| crystal | symmetry | case | functional | result |
|---|---|---|---|---|
| ScGe2TaO8 | I-4m2 | (301) surface, ending in Ge over TaO3 and, on the other side, ending in Ge over 2 O | DFT (r2SCAN) | average surface energy of the two slab faces 1.27 J/m²; half the trace of the mean surface stress tensor (tensile positive) 0.5 N/m |
| Ir5Mg2SiB2 | P4/mbm, no. 127 | (100) surface plane, B termination above Ir and, on the other side, Mg termination above Ir | DFT (r2SCAN) | average surface energy of the two slab faces 2.31 J/m²; half the trace of the mean surface stress tensor (tensile positive) 2.0 N/m |
| RuNiLaB2 | I-4m2, no. 119 | (001) surface plane, B termination above NiRu and, on the other side, La termination above B | DFT (r2SCAN) | average surface energy of the two slab faces 1.60 J/m²; half the trace of the mean surface stress tensor (tensile positive) -0.2 N/m |
| ordered Hg0.25Zn0.75S | Pmn2_1, no. 31 | (100) surface plane, HgZnS2 termination above S and, on the other side, S termination above 2 Zn | DFT (r2SCAN) | average surface energy of the two slab faces 0.41 J/m²; half the trace of the mean surface stress tensor (tensile positive) 0.1 N/m |
| Sn3NiSr | I4mm, no. 107 | (101) surface plane, Sn termination above Ni and, on the other side, Sr termination above Sn and Sn | DFT (r2SCAN) | average surface energy of the two slab faces 0.78 J/m²; half the trace of the mean surface stress tensor (tensile positive) 1.1 N/m |
| ZrSrAs2 | R-3m, no. 166 | (10-11) surface plane, Sr termination above As and, on the other side, As termination above Zr | r²SCAN+rVV10 | average surface energy of the two slab faces 1.23 J/m²; half the trace of the mean surface stress tensor (tensile positive) 0.0 N/m |
| Cu3Au-type Pt3Mn | - | (100) surface plane, MnPt termination above 2 Pt and, on the other side, 2 Pt termination above MnPt | DFT (r2SCAN) | average surface energy of the two slab faces 2.15 J/m²; half the trace of the mean surface stress tensor (tensile positive) 2.3 N/m |
| Ni2CoSc8 | C2/m, no. 12 | (100) surface plane, Sc termination above Sc and Co and, on the other side, Sc termination above Ni, Sc and Sc | DFT (r2SCAN) | average surface energy of the two slab faces 1.41 J/m²; half the trace of the mean surface stress tensor (tensile positive) 2.0 N/m |
| AlGaTe3 | Cc, no. 9 | (110) surface plane, Te termination above AlTe and, on the other side, Ga termination above Te | r²SCAN+rVV10 | average surface energy of the two slab faces 0.55 J/m²; half the trace of the mean surface stress tensor (tensile positive) 0.0 N/m |
| GaAuZr | P-6m2, no. 187 | (10-11) surface plane, Ga termination above Zr and, on the other side, Au termination above Zr | DFT (r2SCAN) | average surface energy of the two slab faces 1.78 J/m²; half the trace of the mean surface stress tensor (tensile positive) 0.9 N/m |
| SnPdIrMg | F-43m, no. 216 | (111) surface plane, a half-occupied layer of Pd termination above Sn and, on the other side, a half-occupied layer of Pd termination above Mg | DFT (r2SCAN) | average surface energy of the two slab faces 1.18 J/m²; half the trace of the mean surface stress tensor (tensile positive) 2.6 N/m |
| ordered Cu2Cd0.5Zn0.5SnS4 | P-42m, no. 111 | (110) surface plane, a half-occupied layer of Cu4S4 termination above CdZnSn2S4 | DFT (r2SCAN) | average surface energy of the two slab faces 0.48 J/m²; half the trace of the mean surface stress tensor (tensile positive) 0.5 N/m |
| inverse Heusler NiFe2Si | - | (111) surface plane, a half-occupied layer of Ni termination above Fe and, on the other side, a half-occupied layer of Ni termination above Si | DFT (r2SCAN) | average surface energy of the two slab faces 2.51 J/m²; half the trace of the mean surface stress tensor (tensile positive) 2.5 N/m |
| SnIr2U2 | P4/mbm, no. 127 | (100) surface plane, Sn termination above Ir and, on the other side, Ir termination above U | DFT (r2SCAN) | average surface energy of the two slab faces 1.42 J/m²; half the trace of the mean surface stress tensor (tensile positive) 1.2 N/m |
| Al2Ru3La5 | I2_13, no. 199 | (211) surface plane, La termination above 2 La and, on the other side, La termination above LaAl | DFT (r2SCAN) | average surface energy of the two slab faces 0.98 J/m²; half the trace of the mean surface stress tensor (tensile positive) 0.9 N/m |
| NbRhCa2O6 | P2_1/c, no. 14 | (001) surface plane, 2 O termination above RhNb and, on the other side, Ca2O2 termination above 2 O | DFT (r2SCAN) | average surface energy of the two slab faces 1.44 J/m²; E − E_VBM of occupied surface states 0.67 eV; unoccupied surface-state position below the conduction band edge 0.15 eV; half the trace of the mean surface stress tensor (tensile positive) 0.6 N/m |
| Mg3NF3 | Pm-3m, no. 221 | (210) surface plane, Mg2NF termination above MgF2 and, on the other side, MgF2 termination above Mg2NF | DFT (r2SCAN) | average surface energy of the two slab faces 1.40 J/m²; E − E_VBM of occupied surface states 1.25 eV; unoccupied surface-state position below the conduction band edge 1.41 eV; half the trace of the mean surface stress tensor (tensile positive) 1.1 N/m |
| Al20V2La | Fd-3m, no. 227 | (100) surface plane, 4 Al termination above Al and, on the other side, 2 Al termination above LaAl4 | DFT (r2SCAN) | average surface energy of the two slab faces 1.20 J/m²; half the trace of the mean surface stress tensor (tensile positive) 2.4 N/m |
| AgCaP | P-62m, no. 189 | (11-21) surface plane, AgP termination above Ca and, on the other side, 2 P termination above 2 Ca | DFT (r2SCAN) | average surface energy of the two slab faces 0.90 J/m²; half the trace of the mean surface stress tensor (tensile positive) 0.8 N/m |
| PtBaSb | P-6m2, no. 187 | (10-10) surface plane, a half-occupied layer of Pt termination above Sb and, on the other side, a half-occupied layer of Pt termination above Ba | r²SCAN+rVV10 | average surface energy of the two slab faces 1.12 J/m²; half the trace of the mean surface stress tensor (tensile positive) 0.0 N/m |
| HfZrO4 | P21/c | (100) surface, ending in O over Zr and, on the other side, ending in O over Hf | DFT (r2SCAN) | average surface energy of the two slab faces 1.57 J/m²; E − E_VBM of occupied surface states 0.21 eV; half the trace of the mean surface stress tensor (tensile positive) 0.4 N/m |
| LaYb3S6 | P21/m | (001) surface, ending in S over Yb and S and, on the other side, ending in S over Yb | r²SCAN+rVV10 | average surface energy of the two slab faces 0.95 J/m²; half the trace of the mean surface stress tensor (tensile positive) 0.0 N/m |
| W2As3 | C2/m | (20-1) surface, ending in As over As and W and, on the other side, ending in As over W | DFT (r2SCAN) | average surface energy of the two slab faces 1.47 J/m²; half the trace of the mean surface stress tensor (tensile positive) 1.9 N/m |
| Cu2MgY | P6_3/mmc, no. 194 | (10-10) surface plane, 2 Mg termination above YCu2 and, on the other side, YCu2 termination above YCu2 | DFT (r2SCAN) | average surface energy of the two slab faces 1.25 J/m²; half the trace of the mean surface stress tensor (tensile positive) 1.0 N/m |
| CuBC4N4 | P-43m, no. 215 | (211) surface plane, N termination above C (out of 3 C) and N and, on the other side, 2 N termination above 2 C (out of 3 C), CuBCN and 2 N | DFT (r2SCAN) | average surface energy of the two slab faces 0.38 J/m²; E − E_VBM of occupied surface states 0.24 eV; unoccupied surface-state position below the conduction band edge 0.44 eV; half the trace of the mean surface stress tensor (tensile positive) -0.2 N/m |
| SnBeAg2Se4 | I-4, no. 82 | (103) surface plane, Se termination above Sn and, on the other side, Ag termination above Se and Ag | r²SCAN+rVV10 | average surface energy of the two slab faces 0.59 J/m²; half the trace of the mean surface stress tensor (tensile positive) 0.6 N/m |
| stannite SnMnCu2Se4 | - | (103) surface plane, a half-occupied layer of Cu termination above Se and Sn and, on the other side, a half-occupied layer of Cu termination above Se and Mn | DFT (r2SCAN) | average surface energy of the two slab faces 0.48 J/m²; half the trace of the mean surface stress tensor (tensile positive) 0.3 N/m |
| cinnabar-type HgSe | - | (11-20) surface plane, Se termination above 2 Hg and, on the other side, Hg termination above 2 Se and 2 Hg | r²SCAN+rVV10 | average surface energy of the two slab faces 0.36 J/m²; half the trace of the mean surface stress tensor (tensile positive) 0.1 N/m |
| ordered Mg0.5Cd0.5S | P-4m2, no. 115 | (100) surface plane, MgCdS2 termination above MgCdS2 | DFT (r2SCAN) | average surface energy of the two slab faces 0.56 J/m²; E − E_VBM of occupied surface states 0.12 eV; half the trace of the mean surface stress tensor (tensile positive) 0.0 N/m |
| Sc2YTe4 | C2/m, no. 12 | (001) surface plane, Sc termination above Te and, on the other side, Te termination above Y | r²SCAN+rVV10 | average surface energy of the two slab faces 0.93 J/m²; half the trace of the mean surface stress tensor (tensile positive) 0.3 N/m |
| AlPt4Si3 | Pm, no. 6 | (100) surface plane, a half-occupied layer of Si termination above Si and 2 Pt and, on the other side, a half-occupied layer of Si termination above 2 Pt | DFT (r2SCAN) | average surface energy of the two slab faces 1.85 J/m²; half the trace of the mean surface stress tensor (tensile positive) 2.4 N/m |
| delta′-LiAl3 | Pm-3m | (110) surface, ending in LiAl over 2 Al and, on the other side, ending in 2 Al over LiAl | DFT (r2SCAN) | average surface energy of the two slab faces 0.99 J/m²; half the trace of the mean surface stress tensor (tensile positive) 1.1 N/m |